Computed values

CrB2 in R-3m
functional: HSE06
remark: without LO-TO splitting
highest-frequency Γ mode without LO–TO splitting: 1074 1/cm

L12 TiAl3, sheared by +3% between the [110] and [001] axes
functional: PBEsol
remark: without LO-TO splitting
highest-frequency Γ mode without LO–TO splitting: 361 1/cm

Ir5Ni in No. 123, under biaxial strain of +1% in the (110) plane
functional: r2SCAN
remark: without LO-TO splitting
highest-frequency Γ mode without LO–TO splitting: 240 1/cm

CaO3 in No. 41
functional: r2SCAN
remark: without LO-TO splitting
highest-frequency Γ mode without LO–TO splitting: 919 1/cm

Mg5Pd in No. 123
functional: LDA
remark: without LO-TO splitting
highest-frequency Γ mode without LO–TO splitting: 281 1/cm

YAgTiS4 in No. 74
functional: PBEsol
remark: without LO-TO splitting
highest-frequency Γ mode without LO–TO splitting: 355 1/cm

LuNbAl4 in No. 216
functional: optB88-vdW
remark: without LO-TO splitting
highest-frequency Γ mode without LO–TO splitting: 477 1/cm

LiAg2SbS4 in I-4, +1% uniaxial strain along [110], other dimensions held
functional: PBEsol
remark: without LO-TO splitting
highest-frequency Γ mode without LO–TO splitting: 359 1/cm

Mo4S3Se3Te2 in No. 156
functional: r²SCAN+rVV10
remark: without LO-TO splitting
highest-frequency Γ mode without LO–TO splitting: 381 1/cm

In3GaP3As in Amm2
functional: PBEsol
remark: without LO-TO splitting
highest-frequency Γ mode without LO–TO splitting: 331 1/cm

Sr2AgAuO4 in No. 12, under biaxial strain of -0.5% in the (100) plane
functional: PBEsol
remark: without LO-TO splitting
highest-frequency Γ mode without LO–TO splitting: 559 1/cm

MgCdZn3O5 in No. 44
functional: PET-MAD-S 1.6 (machine-learned potential)
remark: without LO-TO splitting
highest-frequency Γ mode without LO–TO splitting: 599 1/cm

ordered InAs0.25Sb0.75 in No. 25, under biaxial strain of +2% in the (001) plane
functional: vdW-DF2
remark: without LO-TO splitting
highest-frequency Γ mode without LO–TO splitting: 165 1/cm

CdZn2Se2Te in No. 156
functional: PET-OMat-S (machine-learned potential)
remark: without LO-TO splitting
highest-frequency Γ mode without LO–TO splitting: 204 1/cm

As2SSe2 in C2/m
functional: rVV10
remark: without LO-TO splitting
highest-frequency Γ mode without LO–TO splitting: 292 1/cm

AlIn3NP3 in No. 8, sheared by +3.6% between the [100] and [010] axes
functional: GFN1-xTB (tight binding)
remark: without LO-TO splitting
highest-frequency Γ mode without LO–TO splitting: 524 1/cm

Cd3Zn4Se7 in R3m, +1% biaxial strain in the (0001) plane
functional: MACE-MPA-0+D3(BJ) (machine-learned potential)
remark: without LO-TO splitting
highest-frequency Γ mode without LO–TO splitting: 227 1/cm

SnZn3SSe3 in No. 156
functional: HSE06
remark: without LO-TO splitting
highest-frequency Γ mode without LO–TO splitting: 271 1/cm

KAgZnSeS in No. 2, using the KAgCdSeS cell parameters
functional: PBEsol
remark: without LO-TO splitting
highest-frequency Γ mode without LO–TO splitting: 348 1/cm

Y2CoPtC in No. 123
functional: PET-OMat-S (machine-learned potential)
remark: without LO-TO splitting
highest-frequency Γ mode without LO–TO splitting: 826 1/cm

ordered In0.5Al0.5P in No. 122, under biaxial strain of +1.5% in the (001) plane
functional: HISS+SOC
remark: without LO-TO splitting
highest-frequency Γ mode without LO–TO splitting: 443 1/cm

CdHgZn2Se4 in No. 156, at a pressure of 6 GPa
functional: PET-OMat-S (machine-learned potential)
remark: without LO-TO splitting
highest-frequency Γ mode without LO–TO splitting: 246 1/cm

HfGeO4 in No. 12
functional: r2SCAN
remark: without LO-TO splitting
highest-frequency Γ mode without LO–TO splitting: 936 1/cm

NaNbO2 in No. 194
functional: PBEsol
remark: without LO-TO splitting
highest-frequency Γ mode without LO–TO splitting: 684 1/cm

PdPt7Ge2 in Cm
functional: SevenNet-0 (machine-learned potential)
remark: without LO-TO splitting
highest-frequency Γ mode without LO–TO splitting: 220 1/cm

Rb2LiZrOF5 in I4mm
functional: r2SCAN
remark: without LO-TO splitting
highest-frequency Γ mode without LO–TO splitting: 748 1/cm

InAl3N2As2 in No. 8
functional: r2SCAN
remark: without LO-TO splitting
highest-frequency Γ mode without LO–TO splitting: 519 1/cm

Cd2HgS3 in P3m1
functional: r2SCAN
remark: without LO-TO splitting
highest-frequency Γ mode without LO–TO splitting: 290 1/cm

Ca8Cd3Ag in P422
functional: PBEsol
remark: without LO-TO splitting
highest-frequency Γ mode without LO–TO splitting: 164 1/cm

SrHOI in No. 186, under biaxial strain of -2% in the (0001) plane
functional: r2SCAN
remark: without LO-TO splitting
highest-frequency Γ mode without LO–TO splitting: 3714 1/cm

K2LiAlH6 in Fm-3m, +1.6% biaxial strain in the (001) plane, other dimensions held
functional: PBEsol
remark: without LO-TO splitting
highest-frequency Γ mode without LO–TO splitting: 1451 1/cm

TaWSe3S in No. 6
functional: r²SCAN+D3(BJ)
remark: without LO-TO splitting
highest-frequency Γ mode without LO–TO splitting: 367 1/cm